Simulation summary

An O atom (bonded to 2 In and 2 Zn; 2.83 Å from the defect) at an O vacancy holding two H (charge +2; as one H on metal and a hydroxyl; the missing O was bonded to 3 In and 1 Zn; nearest metals In at 2.1 Å, In at 2.1 Å, In at 2.6 Å, Zn at 2.7 Å and In at 3.6 Å) in amorphous phase of In-Ga-Zn-O with 5:1:3 cation stoichiometry was studied in LAK on r2SCAN geometries (remark: such values missed their lab check; a learned potential made the glass; includes a lasting rearrangement of the glass), where its C_Q (e²qQ/h) of ¹⁷O equals 2.29 MHz.

An O atom (neighbours Zn at 1.84 Å (which has 4 O), Ga at 1.92 Å (4 O), In at 2.08 Å (5 O); 3.6 Å from the defect) at interstitial H (charge -1; as H on metal; nearest metals Ga at 1.7 Å, In at 2.0 Å, In at 2.4 Å, In at 3.2 Å and Ga at 3.4 Å) in low-density amorphous InGaZnO4 (4.75 g/cm³) was studied in HSE06 on r2SCAN geometries (remark: such values missed their lab check; a learned potential made the glass; usually not the lowest form at this charge), where its C_Q (e²qQ/h) of ¹⁷O equals 3.70 MHz and its EFG asymmetry parameter η equals 0.11.

Within HSE06 on r2SCAN geometries, an O atom (bonded to 3 In and 1 Zn; 3.91 Å from the defect) at interstitial H (charge -1; as H on metal; nearest metals Zn at 1.7 Å, In at 1.8 Å, Zn at 3.0 Å, In at 3.2 Å and In at 3.3 Å) in amorphous In-Zn oxide (In:Zn = 2:1) (remark: such values missed their lab check; a learned potential made the glass; usually not the lowest form at this charge; the sign means little, as η is near 1) is found to have a C_Q (e²qQ/h) of ¹⁷O of -1.73 MHz.

Within HSE06 on r2SCAN geometries, an O atom (bonded to 2 In and 1 Ga; 4.00 Å from the defect) at an O vacancy holding one H (charge +1; as H on metal; the missing O was bonded to 4 In; nearest metals In at 2.0 Å, In at 2.1 Å, In at 2.2 Å, In at 2.8 Å and In at 3.7 Å) in amorphous phase of In-Ga-Zn-O with 4:1:1 cation stoichiometry (remark: such values missed their lab check; a learned potential made the glass) is found to have a C_Q (e²qQ/h) of ¹⁷O of 5.51 MHz.

Within HSE06 on r2SCAN geometries, an O atom (bonded to 3 Ga; 3.53 Å from the defect) at interstitial H (charge +1; as a hydroxyl; nearest metals Ga at 2.5 Å, Ga at 2.6 Å, Ga at 2.6 Å, Ga at 3.2 Å and Ga at 3.3 Å) in glassy Ga2O3 (remark: such values missed their lab check; a learned potential made the glass) is found to have a C_Q (e²qQ/h) of ¹⁷O of 6.51 MHz.

An O atom (bonded to 1 In and 2 Zn; to 1 In and 3 Zn without the defect; 2.29 Å from the defect) at interstitial H (charge -1; as a hydroxyl; nearest metals Zn at 2.4 Å, Zn at 2.5 Å, In at 2.5 Å, Zn at 2.5 Å and In at 2.9 Å) in amorphous phase of In-Ga-Zn-O with 5:1:6 cation stoichiometry was studied in r2SCAN meta-GGA (remark: such values missed their lab check; a learned potential made the glass; metals trap two of the electrons, and in HSE06 such forms are almost never as stable as charge +1; includes a lasting rearrangement of the glass), where its C_Q (e²qQ/h) of ¹⁷O equals 3.48 MHz and its EFG asymmetry parameter η equals 0.61.

Within LAK on r2SCAN geometries, an O atom (bonded to 2 In, 1 Ga and 1 Zn; 3.11 Å from the defect) at interstitial H (charge +1; as a hydroxyl; nearest metals Zn at 2.3 Å, Zn at 2.4 Å, In at 2.6 Å, In at 2.6 Å and In at 2.8 Å) in amorphous phase of In-Ga-Zn-O with 3:1:2 cation stoichiometry (remark: such values missed their lab check; a learned potential made the glass) is found to have a C_Q (e²qQ/h) of ¹⁷O of 3.10 MHz.

An O atom (bonded to 3 In and 1 Zn; 3.18 Å from the defect) at an O vacancy (charge 0; the missing O was bonded to 1 In, 1 Ga and 2 Zn; nearest metals Ga at 1.7 Å, Zn at 1.9 Å, Zn at 2.0 Å, In at 2.9 Å and Ga at 3.2 Å) in amorphous phase of In-Ga-Zn-O with 4:2:3 cation stoichiometry was studied in HSE06 on r2SCAN geometries (remark: such values missed their lab check; a learned potential made the glass), where its C_Q (e²qQ/h) of ¹⁷O equals 3.27 MHz.

An O atom (bonded to 2 Ga and 1 Zn; 2.84 Å from the defect) at an O vacancy holding one H (charge +1; as H on metal; the missing O was bonded to 3 Ga; nearest metals Ga at 1.7 Å, Ga at 2.0 Å, Ga at 2.2 Å, Ga at 3.5 Å and Ga at 3.5 Å) in amorphous phase of In-Ga-Zn-O with 1:3:2 cation stoichiometry was studied in LAK on r2SCAN geometries (remark: such values missed their lab check; a learned potential made the glass), where its C_Q (e²qQ/h) of ¹⁷O equals 4.69 MHz.

An O atom (bonded to 3 In at 2.01 to 2.12 Å) in amorphous In-Ga-Zn oxide (In:Ga:Zn = 2:1:1) (defect-free, quenched sample 1) was studied in HSE06 on r2SCAN geometries (remark: such values missed their lab check; a learned potential made the glass), where its C_Q (e²qQ/h) of ¹⁷O equals 5.32 MHz.

An O atom (bonded to 2 In and 2 Zn at 1.95 to 2.27 Å) in amorphous In-Zn-O with In:Zn = 1:3 (quenched, defect-free, sample ID 1) was studied in HSE06 on r2SCAN geometries (remark: such values missed their lab check; a learned potential made the glass), where its C_Q (e²qQ/h) of ¹⁷O equals -2.58 MHz.

Within r2SCAN meta-GGA, an O atom (bonded to 1 In, 1 Ga and 1 Zn at 1.82 to 2.16 Å) in amorphous phase of In-Ga-Zn-O with 1:3:6 cation stoichiometry (quenched, defect-free, sample ID 1) (remark: such values missed their lab check; a learned potential made the glass) is found to have a C_Q (e²qQ/h) of ¹⁷O of 4.23 MHz and an EFG asymmetry parameter η of 0.82.

Within r2SCAN with semicore states, an O atom (bonded to 4 In at 2.06 to 2.20 Å) in amorphous In-Ga-O with In:Ga = 3:1 (quenched, defect-free, sample ID 1) (remark: such values missed their lab check; a learned potential made the glass; the sign means little, as η is near 1) is found to have a C_Q (e²qQ/h) of ¹⁷O of -1.27 MHz.

An O atom (bonded to 3 In; to 4 In without the defect; 3.10 Å from the defect) at an O vacancy (charge 0; the missing O was bonded to 4 In; nearest metals In at 1.8 Å, In at 2.2 Å, In at 2.9 Å, In at 3.0 Å and In at 3.1 Å) in amorphous In2O3 was studied in r2SCAN meta-GGA (remark: such values missed their lab check; a learned potential made the glass; it may ionize in a larger cell; includes a lasting rearrangement of the glass), where its C_Q (e²qQ/h) of ¹⁷O equals 4.97 MHz and its EFG asymmetry parameter η equals 0.51.

An O atom (bonded to 1 In, 2 Ga and 1 Zn at 1.87 to 2.36 Å) in amorphous phase of In-Ga-Zn-O with 3:1:1 cation stoichiometry (quenched, defect-free, sample ID 2) was studied in r2SCAN meta-GGA (remark: such values missed their lab check; a learned potential made the glass), where its C_Q (e²qQ/h) of ¹⁷O equals 2.15 MHz and its EFG asymmetry parameter η equals 0.72.

Within r2SCAN meta-GGA, an O atom (bonded to 1 In and 2 Ga; to 2 In and 2 Ga without the defect; 2.27 Å from the defect) at an O vacancy (charge +2; the missing O was bonded to 1 In and 2 Ga; nearest metals Ga at 1.8 Å, In at 2.3 Å, Ga at 2.7 Å, Ga at 2.8 Å and In at 3.2 Å) in amorphous In-Ga-O with In:Ga = 1:1 (remark: such values missed their lab check; a learned potential made the glass; includes a lasting rearrangement of the glass) is found to have a C_Q (e²qQ/h) of ¹⁷O of -3.56 MHz and an EFG asymmetry parameter η of 0.87.

Within LAK on r2SCAN geometries, an O atom (bonded to 1 In and 2 Ga; 2.15 Å from the defect) at an O vacancy (charge +2; the missing O was bonded to 2 In and 2 Ga; nearest metals In at 2.1 Å, Ga at 2.4 Å, Ga at 2.5 Å, In at 2.5 Å and Ga at 3.6 Å) in amorphous In-Ga-O with In:Ga = 1:2 (remark: such values missed their lab check; a learned potential made the glass) is found to have a C_Q (e²qQ/h) of ¹⁷O of 5.85 MHz.

An O atom (bonded to 1 In, 2 Ga and 1 Zn at 1.86 to 2.37 Å) in amorphous phase of In-Ga-Zn-O with 1:2:1 cation stoichiometry (quenched, defect-free, sample ID 3) was studied in HSE06 on r2SCAN geometries (remark: such values missed their lab check; a learned potential made the glass), where its C_Q (e²qQ/h) of ¹⁷O equals 4.31 MHz.

An O atom (bonded to 1 Ga and 2 Zn; 2.07 Å from the defect) at interstitial H (charge +1; as a hydroxyl; nearest metals Zn at 2.3 Å, Zn at 2.5 Å, Zn at 2.5 Å, In at 2.6 Å and Ga at 2.7 Å) in amorphous In-Ga-Zn oxide (In:Ga:Zn = 1:1:4) was studied in HSE06 on r2SCAN geometries (remark: such values missed their lab check; a learned potential made the glass), where its C_Q (e²qQ/h) of ¹⁷O equals 5.18 MHz.

An O atom (bonded to 1 Ga and 3 Zn; 3.85 Å from the defect) at an O vacancy (charge 0; the missing O was bonded to 1 Ga and 2 Zn; nearest metals Ga at 1.6 Å, Zn at 1.7 Å, Zn at 2.4 Å, Zn at 2.8 Å and Zn at 2.8 Å) in amorphous Ga-Zn-O with Ga:Zn = 1:5 was studied in HSE06 on r2SCAN geometries (remark: such values missed their lab check; a learned potential made the glass), where its C_Q (e²qQ/h) of ¹⁷O equals -3.17 MHz.

An O atom (bonded to 3 In and 1 Zn; 2.73 Å from the defect) at an O vacancy holding one H (charge +1; as H on metal; the missing O was bonded to 1 In, 1 Ga and 1 Zn; nearest metals Ga at 1.8 Å, Zn at 1.9 Å, In at 2.2 Å, In at 3.5 Å and Ga at 3.5 Å) in amorphous In-Ga-Zn oxide (In:Ga:Zn = 2:1:2) was studied in r2SCAN meta-GGA (remark: such values missed their lab check; a learned potential made the glass; the sign means little, as η is near 1), where its C_Q (e²qQ/h) of ¹⁷O equals -2.10 MHz and its EFG asymmetry parameter η equals 0.92.

An O atom (bonded to 1 In and 2 Zn; to 1 In and 3 Zn without the defect; 2.75 Å from the defect) at interstitial H (charge -1; as H on metal; nearest metals Zn at 1.6 Å, In at 1.9 Å, Zn at 2.4 Å, Zn at 2.7 Å and In at 2.8 Å) in amorphous In-Zn-O with In:Zn = 1:1 was studied in r2SCAN meta-GGA (remark: such values missed their lab check; a learned potential made the glass; usually not the lowest form at this charge), where its C_Q (e²qQ/h) of ¹⁷O equals -3.90 MHz and its EFG asymmetry parameter η equals 0.82.

Within LAK on r2SCAN geometries, an O atom (bonded to 2 In and 2 Zn; 3.80 Å from the defect) at interstitial H (charge -1; as H on metal; nearest metals In at 1.8 Å, In at 1.9 Å, Zn at 2.2 Å, Zn at 2.9 Å and Zn at 3.2 Å) in amorphous phase of In-Ga-Zn-O with 1:1:2 cation stoichiometry (remark: such values missed their lab check; a learned potential made the glass; usually not the lowest form at this charge; includes a lasting rearrangement of the glass) is found to have a C_Q (e²qQ/h) of ¹⁷O of 2.50 MHz.